HSE06 on r2SCAN geometries gives a Zn atom (bonded to 4 O; 3.56 Å from the defect) at an O vacancy holding one H (charge -1; as H on metal; the missing O was bonded to 4 Zn; nearest metals Zn at 1.8 Å, Zn at 1.8 Å, Zn at 2.2 Å, Zn at 2.7 Å and Zn at 3.3 Å) in Ga-Zn-O in the amorphous phase (Ga:Zn at. ratio 1:5) (remark: such values missed their lab check; a learned potential made the glass; metals trap two of the electrons, and in HSE06 such forms are almost never as stable as charge +1) a ⁶⁷Zn NQCC (C_Q) of 36.2 MHz.
r2SCAN meta-GGA predicts that a Zn atom (with a share of the trapped electrons; neighbours O at 2.00, 2.02 and 2.07 Å; nearest metal Ga at 2.38 Å; 3.23 Å from the defect) at interstitial H (charge -1; as a hydroxyl; nearest metals Ga at 2.3 Å, Zn at 2.4 Å, Ga at 2.7 Å, Ga at 2.8 Å and Zn at 2.9 Å) in amorphous Ga-Zn oxide (Ga:Zn = 1:2) (remark: such values missed their lab check; a learned potential made the glass; metals trap two of the electrons, and in HSE06 such forms are almost never as stable as charge +1) has a ⁶⁷Zn NQCC (C_Q) of -24.8 MHz and a quadrupole asymmetry parameter η of 0.68.
r2SCAN meta-GGA gives a Zn atom (bonded to 4 O; 2.98 Å from the defect) at interstitial H (charge -1; as a hydroxyl; nearest metals Ga at 2.6 Å, In at 2.7 Å, In at 2.7 Å, In at 2.9 Å and Zn at 3.0 Å) in low-density amorphous structure of InGaZnO4 at 5.24 grams per cubic centimetre (remark: such values missed their lab check; a learned potential made the glass; metals trap two of the electrons, and in HSE06 such forms are almost never as stable as charge +1; includes a lasting rearrangement of the glass) a ⁶⁷Zn NQCC (C_Q) of -28.5 MHz and a quadrupole asymmetry parameter η of 0.79.
r2SCAN with semicore states predicts that a Zn atom (bonded to 5 O at 1.96 to 2.32 Å) in amorphous phase of In-Ga-Zn-O with 1:1:2 cation stoichiometry (defect-free, melt-quenched sample 4) (remark: such values missed their lab check; a learned potential made the glass) has a ⁶⁷Zn NQCC (C_Q) of -9.0 MHz.
r2SCAN meta-GGA predicts that a Zn atom (bonded to 4 O; 2.25 Å from the defect) at interstitial H (charge +1; as a hydroxyl; nearest metals Zn at 2.2 Å, Zn at 2.3 Å, In at 2.4 Å, Zn at 2.8 Å and In at 2.9 Å) in In-Zn-O in the amorphous phase (In:Zn at. ratio 1:1) (remark: such values missed their lab check; a learned potential made the glass) has a ⁶⁷Zn NQCC (C_Q) of 17.8 MHz and a quadrupole asymmetry parameter η of 0.73.
r2SCAN meta-GGA predicts that a Zn atom (bonded to 5 O; 3.92 Å from the defect) at an O vacancy holding one H (charge +1; as H on metal; the missing O was bonded to 2 In and 2 Zn; nearest metals In at 2.1 Å, In at 2.3 Å, Zn at 2.5 Å, Zn at 3.1 Å and In at 3.7 Å) in amorphous phase of In-Ga-Zn-O with 2:1:2 cation stoichiometry (remark: such values missed their lab check; a learned potential made the glass) has a ⁶⁷Zn NQCC (C_Q) of 25.5 MHz and a quadrupole asymmetry parameter η of 0.61.
r2SCAN meta-GGA predicts that a Zn atom (bonded to 4 O at 1.93 to 2.02 Å) in amorphous phase of In-Ga-Zn-O with 5:1:6 cation stoichiometry (defect-free, melt-quenched sample 3) (remark: such values missed their lab check; a learned potential made the glass) has a ⁶⁷Zn NQCC (C_Q) of 14.6 MHz and a quadrupole asymmetry parameter η of 0.47.
r2SCAN meta-GGA predicts that a Zn atom (bonded to 5 O at 1.94 to 2.41 Å) in In-Zn-O in the amorphous phase (In:Zn at. ratio 1:5) (defect-free, melt-quenched sample 2) (remark: such values missed their lab check; a learned potential made the glass; the sign means little, as η is near 1) has a ⁶⁷Zn NQCC (C_Q) of 22.2 MHz and a quadrupole asymmetry parameter η of 0.99.
HSE06 on r2SCAN geometries predicts that a Zn atom (bonded to 4 O; 2.66 Å from the defect) at an O vacancy (charge 0; the missing O was bonded to 2 In and 1 Zn; nearest metals Zn at 1.6 Å, In at 1.9 Å, In at 2.3 Å, Zn at 2.7 Å and Zn at 3.1 Å) in In-Zn-O in the amorphous phase (In:Zn at. ratio 1:3) (remark: such values missed their lab check; a learned potential made the glass; it may ionize in a larger cell) has a ⁶⁷Zn NQCC (C_Q) of 19.3 MHz.
r2SCAN meta-GGA predicts that a Zn atom (bonded to 5 O; to 4 O without the defect; 2.84 Å from the defect) at interstitial H (charge -1; as H on metal; nearest metals Zn at 1.6 Å, Ga at 1.8 Å, Zn at 2.8 Å, Zn at 2.9 Å and Ga at 2.9 Å) in amorphous phase of In-Ga-Zn-O with 1:3:2 cation stoichiometry (remark: such values missed their lab check; a learned potential made the glass; usually not the lowest form at this charge) has a ⁶⁷Zn NQCC (C_Q) of -24.9 MHz and a quadrupole asymmetry parameter η of 0.87.
HSE06 on r2SCAN geometries gives a Zn atom (bonded to 4 O; 3.25 Å from the defect) at interstitial H (charge -1; as H on metal; nearest metals Zn at 1.7 Å, Zn at 1.9 Å, Ga at 2.4 Å, Ga at 3.2 Å and Zn at 3.3 Å) in amorphous Ga-Zn oxide (Ga:Zn = 1:1) (remark: such values missed their lab check; a learned potential made the glass; usually not the lowest form at this charge) a ⁶⁷Zn NQCC (C_Q) of -14.9 MHz.
LAK on r2SCAN geometries gives a Zn atom (bonded to 4 O at 1.92 to 2.03 Å) in amorphous phase of In-Ga-Zn-O with 4:2:3 cation stoichiometry (defect-free, melt-quenched sample 2) (remark: such values missed their lab check; a learned potential made the glass) a ⁶⁷Zn NQCC (C_Q) of 17.5 MHz.
HSE06 on r2SCAN geometries gives a Zn atom (bonded to 4 O; 3.73 Å from the defect) at an O vacancy (charge +2; the missing O was bonded to 1 Ga and 3 Zn; nearest metals Zn at 1.8 Å, Zn at 2.3 Å, Zn at 2.3 Å, Ga at 2.3 Å and Ga at 3.2 Å) in amorphous phase of In-Ga-Zn-O with 1:1:4 cation stoichiometry (remark: such values missed their lab check; a learned potential made the glass; includes a lasting rearrangement of the glass; the sign means little, as η is near 1) a ⁶⁷Zn NQCC (C_Q) of -22.1 MHz.
HSE06 on r2SCAN geometries predicts that a Zn atom (bonded to 4 O at 1.90 to 2.16 Å) in amorphous phase of In-Ga-Zn-O with 1:3:6 cation stoichiometry (defect-free, melt-quenched sample 3) (remark: such values missed their lab check; a learned potential made the glass) has a ⁶⁷Zn NQCC (C_Q) of 32.3 MHz.
HSE06 on r2SCAN geometries predicts that a Zn atom (bonded to 4 O; 3.50 Å from the defect) (the lower in coupling of 2 such) at interstitial H (charge -1; as H on metal; nearest metals In at 1.8 Å, In at 2.5 Å, In at 2.9 Å, In at 3.2 Å and Zn at 3.3 Å) in amorphous In-Ga-Zn oxide (In:Ga:Zn = 2:1:3) (remark: such values missed their lab check; a learned potential made the glass; usually not the lowest form at this charge; the sign means little, as η is near 1) has a ⁶⁷Zn NQCC (C_Q) of 19.4 MHz.
HSE06 on r2SCAN geometries predicts that a Zn atom (bonded to 5 O at 1.92 to 2.32 Å) in amorphous phase of In-Ga-Zn-O with 1:2:1 cation stoichiometry (defect-free, melt-quenched sample 2) (remark: such values missed their lab check; a learned potential made the glass) has a ⁶⁷Zn NQCC (C_Q) of 28.7 MHz.
LAK on r2SCAN geometries gives a Zn atom (bonded to 4 O; 2.55 Å from the defect) at interstitial H (charge -1; as a hydroxyl; nearest metals Zn at 2.4 Å, Zn at 2.5 Å, In at 2.8 Å, In at 2.9 Å and In at 2.9 Å) in amorphous phase of In-Ga-Zn-O with 2:2:1 cation stoichiometry (remark: such values missed their lab check; a learned potential made the glass; metals trap two of the electrons, and in HSE06 such forms are almost never as stable as charge +1; includes a lasting rearrangement of the glass) a ⁶⁷Zn NQCC (C_Q) of 34.9 MHz.
HSE06 on r2SCAN geometries gives a Zn atom (bonded to 4 O at 1.93 to 2.04 Å) in In-Zn-O in the amorphous phase (In:Zn at. ratio 5:1) (defect-free, melt-quenched sample 1) (remark: such values missed their lab check; a learned potential made the glass; the sign means little, as η is near 1) a ⁶⁷Zn NQCC (C_Q) of 23.8 MHz.
r2SCAN with semicore states predicts that a Zn atom (bonded to 4 O at 1.87 to 2.33 Å) in In-Zn-O in the amorphous phase (In:Zn at. ratio 2:1) (defect-free, melt-quenched sample 1) (remark: such values missed their lab check; a learned potential made the glass) has a ⁶⁷Zn NQCC (C_Q) of 36.8 MHz.